First-principles data

formula & space group & functional & result \\
\hline
CsAsO$_{3}$ & Pma2 & r2SCAN, of the electrons alone, at long wavelengths & refractive index 1.613; birefringence 0.031 \\
ZrMgLa$_{2}$O$_{6}$ & P2$_{1}$/m & r²SCAN & density 6.07 g/cm³; energy above competing phases 24 meV/atom; cohesive energy 6.81 eV/atom \\
IrTi$_{6}$Sb & Pm$\bar{3}$ & r²SCAN & plasma energy in r2SCAN 2.83 eV; resistivity at 300 K of a square wire 8 nm wide in r2SCAN 176.6 μΩ cm; phonon-limited resistivity at 77 K by Ziman's formula in r2SCAN 28.10 μΩ cm; rise of the phonon-limited resistivity with temperature at 300 K in r2SCAN 0.36 % per K; Drude lifetime of the electrons at 300 K 3.8 fs; ratio of the highest to the lowest resistivity by direction in r2SCAN 1 \\
HgNaPO$_{4}$ & Cmcm & r²SCAN & density 5.84 g/cm³; energy above competing phases 37 meV/atom; cohesive energy 4.18 eV/atom \\
Ba$_{3}$K$_{3}$AsP$_{2}$ & P$\bar{6}$2m & HSE06 & calculated least direct gap 1.25 eV \\
NaCuAs & P4/nmm & r²SCAN & energy of formation -0.34 eV/atom \\
ThLi$_{2}$Cl$_{6}$ & P$\bar{3}$1m & time-dependent LDA & main peak of electron energy loss by TDDFT 23.0 eV \\
BiPbCsS$_{3}$ & P3m1 & r²SCAN & energy of formation -0.82 eV/atom \\